Simulation summary

We ran RPBE on In-doped Σ5 (310)[001] symmetric tilt grain boundary of bcc Mo (one solute atom per 0.78 nm²) (remark: only its sign in r2SCAN was checked against measurements) and found that its change in Griffith work of interfacial separation per solute atom (Rice-Wang, negative if embrittling), solute at the energetically preferred site on either fracture surface is -2.11 eV.

We ran r2SCAN on boron solute at the Σ11[1-10](113) symmetrical tilt grain boundary in face-centered cubic iridium (one solute atom per 0.86 nm²) (remark: only its sign was checked against measurements) and found that its change in Griffith work of interfacial separation per solute atom (Rice-Wang, negative if embrittling), solute at the energetically preferred site on either fracture surface is -0.96 eV and its ΔW_sep per unit area with the solute on its preferred fracture surface, at the most stable site is -0.18 J/m2.

When Cl substituting for Cu at the metastable form of the Σ5 (310)[001] symmetric tilt grain boundary in θ-CuAl2 (one solute atom per 0.91 nm²) is calculated with r2SCAN (remark: not checked against measurements; a lower structure may exist), the change in Griffith work of interfacial separation per solute atom (Rice-Wang, negative if embrittling), solute at the energetically preferred site on either fracture surface is -2.19 eV, the ΔW_sep per unit area with the solute on its preferred fracture surface, at the most stable site is -0.39 J/m2 and the ΔE_seg,surf vs substitutional site in bulk CuAl2, most stable site on either fracture surface, negative if bound is -4.01 eV.

We ran r2SCAN on the Mn atom at the [1-210]-axis symmetric tilt grain boundary on the (10-13) plane of hcp Ru (one solute atom per 0.67 nm²) (remark: only its sign was checked against measurements; the host has moments that may be an artifact) and found that its Rice-Wang change in work of separation per solute atom, solute left in its as-cleaved position (negative if embrittling) is -0.60 eV and its change in work of separation per unit area (solute left in its as-cleaved position) is -0.14 J/m2.

When In at the Σ11 (113)[1-10] symmetric tilt grain boundary in fcc Cu (one solute atom per 0.85 nm²) is calculated with r2SCAN (remark: only its sign was checked against measurements), the change in Griffith work of interfacial separation per solute atom (Rice-Wang, negative if embrittling), solute at the energetically preferred site on either fracture surface is -0.93 eV and the ΔW_sep per unit area with the solute on its preferred fracture surface, at the most stable site is -0.18 J/m2.

We ran PBEsol on P solute atom in the Σ7 (321)/[-111] symmetric tilt GB in face-centred cubic Rh (one solute atom per 0.81 nm²) (remark: only its sign in r2SCAN was checked against measurements) and found that its change in Griffith work of interfacial separation per solute atom (Rice-Wang, negative if embrittling), solute at the energetically preferred site on either fracture surface is -0.91 eV.

We ran PBEsol on P in place of Ru at the RuAl(110) / TaN(0001) (WC-type, Ta-terminated) coincidence interface (one solute atom per 1.51 nm², matched at 6:10 surface cells, rotated by 24.7°, TaN strained by 1.6% and -0.5%) (remark: the same calculation in r2SCAN missed its lab check; an idealized interface, with no sites tried inside the TaN; a lower, rearranged form isn't counted; the conductor would break within itself first) and found that its Rice-Wang embrittlement energy per solute atom, signed negative for embrittlers and positive for cohesion enhancers, solute ending up on the RuAl fracture surface is -1.10 eV.

We ran PBEsol on NiAl (CsCl prototype), Σ3 (112)[1-10] symmetric tilt grain boundary, Ru on Ni site (one solute atom per 0.80 nm²) (remark: not checked against measurements) and found that its Rice-Wang change in work of separation per solute atom, solute left in its as-cleaved position (negative if embrittling) is 0.65 eV.

When Si-site Cu at the coincidence heterointerface of CoSi2(111) (Si termination) with TaN(0001) (WC prototype, Ta termination) (one solute atom per 0.86 nm², matched at 7:12 surface cells, rotated by 10.9°, TaN strained by -2.2% and -2.2%) is calculated with PBEsol (remark: the same calculation in r2SCAN missed its lab check; an idealized interface, with no sites tried inside the TaN; the conductor would break within itself first), the Rice-Wang embrittlement energy per solute atom, signed negative for embrittlers and positive for cohesion enhancers, solute ending up on the CoSi2 fracture surface is 0.55 eV.

When RhAl (CsCl prototype), Σ3 (112)[1-10] symmetric tilt grain boundary, Mn on Rh site (one solute atom per 0.87 nm²) is calculated with RPBE (remark: not checked against measurements), the change in Griffith work of interfacial separation per solute atom (Rice-Wang, negative if embrittling), solute at the energetically preferred site on either fracture surface is -0.43 eV.

We ran PBEsol on S replacing W at the coincidence heterointerface of the tetragonal polymorph of WSi2, (110) face, and the Ti-terminated (111) face of TiN (one solute atom per 0.71 nm², matched at 4:9 surface cells, rotated by 0.2°, TiN strained by 1.2% and 0.4%) (remark: the same calculation in r2SCAN missed its lab check; an idealized interface, with no sites tried inside the TiN; the conductor would break within itself first) and found that its Rice-Wang embrittlement energy per solute atom, signed negative for embrittlers and positive for cohesion enhancers, solute ending up on the TiN fracture surface is -3.97 eV.

When Si-site As at the (101) twin boundary in NiSi (MnP structure type) (one solute atom per 1.01 nm²) is calculated with RPBE (remark: not checked against measurements; the fracture surfaces are metastable), the Rice-Wang change in work of separation per solute atom, solute left in its as-cleaved position (negative if embrittling) is -1.01 eV.

We ran RPBE on C incorporated on the Si sublattice where Si-terminated CoSi2(111) meets β-Si3N4(0001) in a coincidence lattice (one solute atom per 0.49 nm², matched at 4:1 surface cells, rotated by 0°, Si3N4 strained by -1.2% and -1.2%) (remark: the same calculation in r2SCAN missed its lab check; an idealized interface, with no sites tried inside the Si3N4; the fracture surfaces are metastable) and found that its Rice-Wang embrittlement energy per solute atom, signed negative for embrittlers and positive for cohesion enhancers, solute ending up on the CoSi2 fracture surface is 0.11 eV.

We ran PBEsol on Mg substitution for Si at the (011) TB of C54 TiSi2 (one solute atom per 1.13 nm², with a the shortest axis and c the longest) (remark: not checked against measurements; the fracture surfaces are metastable) and found that its change in Griffith work of interfacial separation per solute atom (Rice-Wang, negative if embrittling), solute at the energetically preferred site on either fracture surface is -1.58 eV.

When sulfur at the coincidence-lattice interface of copper (111) with the (0001) face of β-phase Si3N4 (one solute atom per 0.50 nm², matched at 9:1 surface cells, rotated by 0°, Si3N4 strained by -0.3% and -0.3%) is calculated with RPBE (remark: the same calculation in r2SCAN missed its lab check; an idealized interface, with no sites tried inside the Si3N4; the conductor would break within itself first; the fracture surfaces are metastable; includes a transfer of charge that parted faces wouldn't have), the Rice-Wang embrittlement energy per solute atom, signed negative for embrittlers and positive for cohesion enhancers, solute ending up on the Si3N4 fracture surface is -0.06 eV.